DFT results

formula	symmetry	system	method	remark	formation energy [eV/atom]
Mg3Zr2TaZn3Sn3	P-1	P-1 order with 44% unlike pairs	HSE06	doubtful: it includes the strain energy of another functional's geometry	-0.19